Calculated properties

Formula, Space group, Method, Density of states within about 0.2 eV of the Fermi level [states/eV per atom]
PbZnSSe, P2/m, PBEsol, 0.205